Simulation summary

* tetragonal PdMoTi4 (P4/mmm): MACE-MPA-0 (machine-learned potential) lowest optical phonon at the zone centre (negative if imaginary) 86.04 cm⁻¹